Computed values

crystal & symmetry & method & remark & alloy formation enthalpy from the P-4m2 parent compounds MgZnO2 and CdZnO2 [meV/atom] \\
\hline
MgCd2Zn3O6 & C2 & r²SCAN+D3(BJ)-ATM & doubtful: it includes the strain energy of another functional's geometry & 5.163 \\